Computed values

face-centered cubic platinum(111)/trigonal magnesium iodide (0001); r2SCAN+rVV10 with HSE06 band edges (remark: this method failed a lab check: a barrier's change between two metals on one substrate); electron Schottky barrier 1.98 eV; hole Schottky barrier 2.15 eV
orthorhombic cobalt monoboride (110)/tetragonal barium orthostannate (001); r2SCAN+rVV10 with HSE06 band edges (remark: this method failed a lab check: a barrier's change between two metals on one substrate); electron Schottky barrier 1.31 eV; hole Schottky barrier 3.12 eV
P63/mmc Lu(10-10) on Pm-3m LaAlO3(100); r2SCAN+rVV10 with HSE06 band edges (remark: this method failed a lab check: a barrier's change between two metals on one substrate); electron Schottky barrier 0.515 eV; hole Schottky barrier 4.35 eV
tungsten disulfide monolayer/thallium(0001); r2SCAN+rVV10 with HSE06 band edges (remark: this method failed a lab check: a barrier's change between two contacts, against spectra); electron Schottky barrier 0.283 eV; hole Schottky barrier 1.78 eV
cubic iridium(100)/cubic strontium titanate (100); r2SCAN+rVV10 with HSE06 band edges (remark: this method failed a lab check: a barrier's change between two metals on one substrate); electron Schottky barrier 0.602 eV; hole Schottky barrier 2.73 eV
titanium trisulfide monolayer/AuIn2(111); r2SCAN+rVV10 with HSE06 band edges (remark: this method failed a lab check: a barrier's change between two contacts, against spectra); electron Schottky barrier 0.171 eV; hole Schottky barrier 0.944 eV
Ni2Si on InAlP2(110); r2SCAN with HSE06 band edges (remark: this method failed a lab check: a barrier's change between two contacts on one III–V crystal; this method failed a lab check: a barrier's change between two nitrides or other such compounds on Si or Ge); electron Schottky barrier 1.08 eV; hole Schottky barrier 1.15 eV
C49 hafnium digermanide (010)/rhombohedral indium fluoride (10-14), coincidence cell 2; r2SCAN+rVV10 with HSE06 band edges (remark: this method failed a lab check: a barrier's change between two metals on one substrate); electron Schottky barrier 0.572 eV; hole Schottky barrier 5.87 eV
silicon(111) contacted by Lu3Si5; r2SCAN with HSE06 band edges; electron Schottky barrier 0.149 eV; hole Schottky barrier 0.970 eV
α-Ti3AlC2(0001)/orthorhombic magnesium germanium nitride (120); r2SCAN+rVV10 with HSE06 band edges (remark: this method failed a lab check: a barrier's change between two metals on one substrate); electron Schottky barrier 1.11 eV; hole Schottky barrier 3.06 eV
cubic yttrium antimonide (100)/cubic SiGe(110); r2SCAN+rVV10 with HSE06 band edges (remark: this method failed a lab check: a barrier's change between two metals on one substrate); electron Schottky barrier 0.755 eV; hole Schottky barrier 0.253 eV
zinc sulfide (110) contacted by indium; r2SCAN with HSE06 band edges (remark: this method failed a lab check: a barrier's change between two contacts on one III–V crystal; this method failed a lab check: a barrier's change between two nitrides or other such compounds on Si or Ge); electron Schottky barrier 1.28 eV; hole Schottky barrier 2.08 eV; vs observed: In on ZnS: Schottky barrier for electrons 1.5 eV (300 K)
body-centered cubic tungsten(110)/hexagonal beryllium oxide (11-20); r2SCAN+rVV10 with HSE06 band edges (remark: this method failed a lab check: a barrier's change between two metals on one substrate); electron Schottky barrier 4.73 eV; hole Schottky barrier 4.86 eV
Fm-3m Au(100) on R-3m NaYS2(10-14), fit 2; r2SCAN+rVV10 with HSE06 band edges (remark: this method failed a lab check: a barrier's change between two metals on one substrate); electron Schottky barrier 1.23 eV; hole Schottky barrier 1.95 eV
zinc selenide (110) contacted by Hf3Si2; r2SCAN with HSE06 band edges (remark: this method failed a lab check: a barrier's change between two contacts on one III–V crystal; this method failed a lab check: a barrier's change between two nitrides or other such compounds on Si or Ge); electron Schottky barrier 0.643 eV; hole Schottky barrier 1.65 eV
hexagonal titanium(0001)/hexagonal aluminum nitride (10-10); r2SCAN+rVV10 with HSE06 band edges (remark: this method failed a lab check: a barrier's change between two metals on one substrate); electron Schottky barrier 2.48 eV; hole Schottky barrier 3.17 eV
body-centered cubic tungsten(110)/α-CaF2(111), coincidence cell 3; r2SCAN+rVV10 with HSE06 band edges (remark: this method failed a lab check: a barrier's change between two metals on one substrate); electron Schottky barrier 3.26 eV; hole Schottky barrier 6.23 eV
indium arsenide (110) contacted by titanium aluminide; r2SCAN with HSE06 band edges (remark: this method failed a lab check: a barrier's change between two contacts on one III–V crystal; this method failed a lab check: a barrier's change between two nitrides or other such compounds on Si or Ge); electron Schottky barrier -0.463 eV; hole Schottky barrier 0.712 eV
Fm-3m Al(100) on Pna21 ZnSiN2(010); r2SCAN+rVV10 with HSE06 band edges (remark: this method failed a lab check: a barrier's change between two metals on one substrate); electron Schottky barrier 1.81 eV; hole Schottky barrier 3.07 eV
W5Si3-type pentavanadium trisilicide (100)/B1 magnesium oxide (100); r2SCAN+rVV10 with HSE06 band edges (remark: this method failed a lab check: a barrier's change between two metals on one substrate); electron Schottky barrier 2.03 eV; hole Schottky barrier 4.66 eV
cubic praseodymium dihydride (111)/cubic germanium(111); r2SCAN+rVV10 with HSE06 band edges (remark: this method failed a lab check: a barrier's change between two metals on one substrate; 4f levels left out); electron Schottky barrier 0.529 eV; hole Schottky barrier 0.142 eV
MgCu2-type YNi2(111)/α-Li2O(111); r2SCAN+rVV10 with HSE06 band edges (remark: this method failed a lab check: a barrier's change between two metals on one substrate); electron Schottky barrier 2.05 eV; hole Schottky barrier 4.62 eV
titanium aluminide (101)/rhombohedral perovskite-type lanthanum aluminate (11−20) stack; r2SCAN+rVV10 with HSE06 band edges; electron Schottky barrier 1.02 eV
Fm-3m Ag(100) on P21/c TaON(11-1); r2SCAN+rVV10 with HSE06 band edges (remark: this method failed a lab check: a barrier's change between two metals on one substrate); electron Schottky barrier 0.221 eV; hole Schottky barrier 2.86 eV